[optB88-vdW] intermetallic TiMoCo4 (space group F-43m), +1.5% uniaxial strain along [111], other dimensions held: calculated band gap = 0.0 eV
[HSEsol] PbAlSiH (space group P3m1): calculated band gap = 0.0 eV
[HSE06@PBE] gallium aluminum arsenide Ga3AlAs4 (space group I-42m): calculated band gap = 1.6 eV [observed: Ga0.75Al0.25As (alloy, F-43m): band gap = 1.81 eV (film, 300 K, direct, reflectivity)]
[DFT (PBE)] LaPbAlTiO6 (space group F-43m): calculated band gap = 2.6 eV
[GW (G0W0 from PBE)] GeSi3O8 (space group P2/m), +2% biaxial strain in the (001) plane: calculated band gap = 5.6 eV
[r2SCAN meta-GGA] intermetallic AuAg2Cu2In7 (space group P2), -3% biaxial strain in the (001) plane, other dimensions held: calculated band gap = 0.0 eV
[DFT-LDA] aluminum indium oxide AlInO3 (space group P63/mmc), on the lattice of ScInO3: calculated band gap = 1.4 eV
[DFT-LDA] intermetallic CoNiAl2 (space group Cmcm): calculated band gap = 0.0 eV
[GW (G0W0 from PBE)] barium tin titanium oxide Ba2SnTiO6 (space group Fm-3m), at 5 GPa: calculated band gap = 4.8 eV
[GW (G0W0 from PBE)] aluminum oxide Al2O3 (space group R3m), +1.5% biaxial strain in the (0001) plane, other dimensions held: calculated band gap = 6.3 eV [observed: unstrained Al2O3 (α (sapphire), R-3c): band gap = 8.8 eV]
[SCAN] Pb2ZrTiO6 (space group I4mm): calculated band gap = 2.6 eV
[GW (G0W0 from PBE)] CsCl-type CsBr (space group Pm-3m): calculated band gap = 6.8 eV [observed: band gap = 7.3 eV (CsCl type, mostly low-temperature values)]
[r2SCAN meta-GGA] intermetallic Hf2Au3Ga3 (space group Amm2), -2.4% uniaxial strain along [001]: calculated band gap = 0.0 eV
[DFT (PBE)] CsKTeCl6 (space group F-43m), +1% uniaxial strain along [110]: calculated band gap = 2.7 eV
[HSE06 hybrid DFT] magnesium sulfide MgS (space group P63mc), started as P63mc: calculated band gap = 4.6 eV
[PBE+D3(BJ)] GaAlAsSb (space group Cm): calculated band gap = 0.3 eV
[DFT (PBEsol)] Nb3CN2 (space group P-3m1), +2.4% biaxial strain in the (0001) plane: calculated band gap = 0.0 eV
[PBE0@PBE] calcium bromide CaBr2, free-standing 2D crystal, on the lattice of PbBr2: calculated band gap = 6.9 eV
[DFT (PBEsol)] lead silicide PbSi5 (space group P3m1), -2.4% uniaxial strain along [0001]: calculated band gap = 0.0 eV
[PBE0@PBE] sodium silver chloride NaAgCl2 (space group P4/mmm): calculated band gap = 3.6 eV
[LDA (VWN)] LaYGeI2, free-standing 2D crystal: calculated band gap = 0.3 eV
[GW (G0W0 from PBEsol)] hafnium zirconium oxide HfZr3O8 (space group P2): calculated band gap = 6.1 eV
[PBEsol0] cadmium zinc sulfide Cd3ZnS4 (space group P-43m), at 3 GPa: calculated band gap = 3.0 eV
[HSE06 hybrid DFT] Cs2AgBiBr6 (space group Fm-3m), -0.8% biaxial strain in the (001) plane: calculated band gap = 2.0 eV [observed: unstrained Cs2AgBiBr6 (double perovskite, Fm-3m): band gap = 2.19 eV]